Simulation summary

r2SCAN run on amorphous 1:2:1 indium-gallium-zinc oxide, O atom (bonded to 2 Ga and 1 Zn; to 3 Ga without the defect; 2.78 Å from the defect) at an O vacancy (charge +2; the missing O was bonded to 2 Ga and 1 Zn; nearest metals Zn at 2.1 Å, Ga at 2.7 Å, Ga at 2.9 Å, Ga at 3.3 Å and Ga at 3.3 Å) (remark: such values missed their lab check; a learned potential made the glass; includes a lasting rearrangement of the glass) finished: ¹⁷O quadrupole coupling constant (C_Q) = 4.03 MHz, η_Q = 0.63
r2SCAN+rVV10 run on clean Si(001)-2×1, band of the wag of SiH2 bonded to two Si (one mode per cell) at the reacting site after the step SiH2(g) → SiH2* (at the two atoms of one dimer (bare Si and bare Si)), 2.4 nm² cell (remark: the product may have lower forms) finished: harmonic frequency = 570 cm-1
r2SCAN+rVV10 run on a-SiO2 (4.1 OH/nm²), reaction O-H* + Hf(OiPr)4 → O-Hf(OiPr)3* + iPrOH (Hf(OiPr)4 = tetraisopropoxohafnium) at a full inhibitor layer of bis(dimethylamino)dimethylsilane (bound by SiMe2(NMe2)2 + H* → SiC4H12N* + C2H7N; 2.1 per nm²), less one molecule per cell,, 1.45 nm² supercell (remark: an unconfirmed saddle; one patch of a glass that a learned potential made; the reference layer relaxed to a lower form; the slab has a lower form) finished: q_B(reacting H, TS) from Bader charge analysis = 0.63 e, q_B(reacting Hf, TS) from Bader charge analysis = 2.65 e
r2SCAN on r2SCAN+rVV10 geometries run on slab model of the tetragonal Hf0.5Zr0.5O2 (100) surface (P42/nmc, free-standing, 8 cation layers), 3 NH-for-O substitution(s) per 37 Å² surface cell on each side, layer-by-layer Hf/Zr ordering, indices of the 3.6 × 3.6 × 5.2 Å bulk cell (remark: not checked against measurements; it may have no barrier to the lower form; rough, as the bare film leaves this phase; only metastable) finished: reaction energy ΔE per replacement of O with NH on the pristine film, consuming NH3 and releasing H2O (negative if favourable) = 1.164 eV
r2SCAN run on a-InGaZnO4 obtained at a quenching rate of 270 K ps⁻¹, O atom (bonded to 2 In and 1 Zn at 1.91 to 2.07 Å), defect-free, melt-quenched sample 2 (remark: such values missed their lab check; a learned potential made the glass) finished: ¹⁷O quadrupole coupling constant (C_Q) = 4.60 MHz, η_Q = 0.64
r2SCAN run on amorphous 3:1:2 indium-gallium-zinc oxide, In atom (bonded to 5 O; 2.99 Å from the defect) at interstitial H (charge -1; as H on metal; nearest metals Ga at 1.8 Å, In at 1.8 Å, Zn at 2.9 Å, In at 3.0 Å and In at 3.3 Å) (remark: not checked against measurements; a learned potential made the glass; usually not the lowest form at this charge; without the cell's charged background, about 0.2 eV higher per unit of positive charge; with the core hole its sign may differ) finished: initial-state ΔBE(In 1s) vs. the In mean in the defect-free film = 0.10 eV, In 1s binding energy shift without final-state effects, relative to the same atom in the absence of the defect = -0.19 eV
rev-vdW-DF2//r2SCAN+rVV10 run on bare Ru(0001), reaction [C4H7O]* + Ru(dmbd)(CO)3 → [C4H7O]Ru(dmbd)(CO)2* + CO (Ru(dmbd)(CO)3 = tricarbonyl(2,3-dimethylbutadiene)ruthenium) at a full inhibitor layer of butanal (bound by butanal → C4H7O* + ½ H2; 3.8 per nm²), less one molecule per cell,, 1.57 nm² cell (remark: not checked against measurements) finished: energy of the separated products relative to the separated reactants = -0.54 eV
r2SCAN+rVV10 run on borazine adsorbed on hydroxylated α-Al2O3(0001), with 15.3 bridging OH per nm², non-dissociative adsorption, θ = 0.73 nm⁻² (remark: not checked against measurements) finished: E_ad (negative values indicate attraction to the surface) = -0.55 eV
PBEsol + Boltzmann transport with a constant mean free path run on Al1 Cu1 Y1 (space group P-62m, no. 189), crystal structure from r2SCAN (remark: the same calculation in r2SCAN missed its lab check) finished: ordinary Hall coefficient for B ∥ a and ω_cτ ≪ 1 at 295 K (R_H < 0 for electrons) = 1.24 ×10⁻¹⁰ m³/C, weak-field ordinary Hall constant at 295 K for a c-axis field (positive if hole-like) = 0.975 ×10⁻¹⁰ m³/C, 295 K ordinary Hall coeff. (low field, avg. over directions, − for electrons, + for holes) = 1.15 ×10⁻¹⁰ m³/C
r2SCAN+rVV10 run on a-HfO2 (6.7 OH/nm²), surface O atom (bonded to 3 Hf; 3.9 Å below the adsorbate-free surface's top heavy atom) beside reacted Si(nPr)Cl3 (split into C3H7Cl2Si (on O) and Cl (on Hf)), adsorbate coverage of 0.84 per nm² (remark: one small patch, and a learned potential made the glass; other products may be lower) finished: shortest O-Hf bond distance = 2.00 Å, largest bonded O–Hf distance = 2.15 Å
rev-vdW-DF2 run on the reaction Ti(N(CH3)2)* + H* → Ti* + HN(CH3)2* on Si/Ti-terminated C54-TiSi2(131) (axes a < b < c) finished: Ti-C bond length in the transition state (breaking bond) = 2.67 Å, length of the forming N-H bond in the transition state = 1.45 Å, absolute value of the transition-state imaginary frequency, frozen slab = 1097 cm-1, Bader charge on the adsorbate in the transition state (net) = 0.47 e, change in forward activation energy on including zero-point energy = -0.03 eV
PW6B95-D3(BJ)//ωB97X-D3(BJ) run on the gas-phase oxidative addition TaHCp2 + H2 → TaH3Cp2 (remark: the same calculation in ωB97M-V missed its lab check on transition metals' reaction enthalpies; strong spin-orbit coupling is left out) finished: ΔH_rxn at 298 K = -121.7 kJ mol⁻¹
CCSD(T)//PBE0-D3(BJ) run on gas-phase reaction InMe2(OiPr) → InMe2 + OiPr (remark: not checked against measurements) finished: bond dissociation enthalpy at 298 K = 348.3 kJ mol⁻¹
PBE0-D3(BJ)//ωB97X-D3(BJ) run on electron-induced dipolar dissociation of gaseous Te(SH)2 into Te(SH)⁺ and SH⁻ (remark: not checked against measurements; a ground state's spin is unsure) finished: reaction threshold energy from thermochemistry at 0 K = 8.52 eV
optB86b-vdW on r2SCAN geometries run on Ti5Si3 (space group P63/mcm), Al migration by the vacancy mechanism, on Ti's site, paired with a vacancy of Ti (remark: not checked against measurements) finished: impurity–vacancy binding energy (positive if attractive) = 0.24 eV
HSE06 run on vacant O site with NH introduced, located close to where amorphous SiO2 meets amorphous InGaZnO4 in model 2, in the amorphous InGaZnO4, 1.3 Å away from interface 2 (remark: one site in one model; a metastable level; this method missed its lab check) finished: (+1/0) charge transition level above the a-InGaZnO4 VBM = 1.05 eV